When a (101)-oriented surface of tetragonal Pt₅Rh₄Zn (P4/mmm) (d_slab = 5.4 Å) is calculated with BEEF-vdW, the density of states within about 0.2 eV of the Fermi level is 1.678 states/eV per atom.
When a neutral Sb vacancy (4-fold site) in Ba2Pd4SnSb3 (P-4m2) (30-atom cell, from the pure elements) is calculated with r2SCAN+SOC (remark: doubtful: it includes the strain energy of another functional's geometry), the formation energy is 1.90 eV.
We ran r2SCAN+D3(BJ)-ATM on the (100) surface of Ca2ZrO4 (Pbam) (14.2 Å film) and found that its ionization energy is 5.94 eV.
When the neutral Hfᵢ defect in trigonal Hf₂S₇SeZr₂ (P3m1) (supercell of 48 atoms) is calculated with HLE16 (remark: doubtful: the moment doesn't fit the electron count, so bands are partly filled on this k-mesh), the net spin moment of the cell is 0.892 μB and the largest spin moment on one atom is 0.129 μB.
We ran DFT-PBEsol on the Mo_Ta defect in monoclinic Ir₂Si₂TaZr (P2₁/m) (on 1 of 4 sublattice sites) and found that its density of states within about 0.4 eV of the Fermi level is 0.474 states/eV per atom.
When the Ru_Sc defect (site 2 of 3) in B-type O₃Sc₂ (on 1 of 12 sublattice sites) is calculated with hybrid DFT (HSE06), the lattice constant a is 13.37 Å, the lattice constant b is 3.179 Å, the lattice constant c is 7.943 Å, the mean distance from the doped site to its 6 nearest neighbours is 2.114 Å and the change in volume per atom is 0.226 %.
We ran DFT-PBEsol on a (100) slab of Al₂GaV₅ (thickness ≈ 9 Å, indexed as {110} in the underlying tetragonal cell, Mg substituted for the outermost Al) and found that its density of states within about 0.2 eV of the Fermi level is 0.917 states/eV per atom.
We ran DFT (r2SCAN) on the Cr_Fe defect (next to 9 Fe and 3 Ni) in trigonal Co₂FeNi (P3m1) (11.1% Cr substitution) (remark: doubtful) and found that its density of states within about 0.4 eV of the Fermi level is 0.792 states/eV per atom, its spin polarisation near the Fermi level is -61.40 %, its net spin moment of the cell is 56.63 μB and its largest spin moment on one atom is 2.884 μB.